First-principles data

B2GP-PLYP-D3(BJ)//ωB97X-D3(BJ) predicts that the gas-phase DI process e⁻ + Mo(O<sub>2</sub>CH)<sub>2</sub> → 2e⁻ + Mo(O<sub>2</sub>CH)⁺ + O<sub>2</sub>CH (remark: not checked against measurements) has a thermochemical threshold energy at 0 K of 12.38 eV. LAK on r2SCAN geometries predicts that an O atom (bonded to 4 In at 2.13 to 2.44 Å) in amorphous phase of In-Ga-Zn-O with 10:1:1 cation stoichiometry (quenched structure 1, no defects) (remark: such values missed their lab check; a learned potential made the glass) has a quadrupole coupling C_Q of ¹⁷O of 1.62 MHz. r2SCAN meta-GGA predicts that polar o-ZrO<sub>2</sub> co-doped with cation-site Y (6.25%) and anion-site F (3.12%) (zero external stress, random alloy modelled by one Zr<sub>30</sub>Y<sub>2</sub>O<sub>62</sub>F<sub>2</sub> SQS) (remark: not checked against measurements) has a lattice constant a of 5.303 Å, a lattice constant b of 5.089 Å and a lattice constant c of 5.123 Å. HISS gives nitrogen incorporated in place of oxygen in an amorphous oxide of In, Ga and Zn in the atomic ratio 1:1:4 (remark: a learned potential made the glass; not checked against measurements, and a related check on crystals missed; a single hole may be bound too weakly) a standard deviation over sites of the transition level (+1/0) of 0.47 eV, a standard deviation over sites of the transition level (0/-1) of 0.36 eV, a standard deviation over sites of the transition level above valence band (+1/0) of 0.45 eV and a standard deviation over sites of the transition level above valence band (0/-1) of 0.37 eV.